Compound, Space group, Case, Functional, Adsorption energy of Cl by HSE06 [eV]
ScIrAl5, P4/mmm, (001) surface, the study of adsorption in HSE06 (starting from r2SCAN's structures), -2.35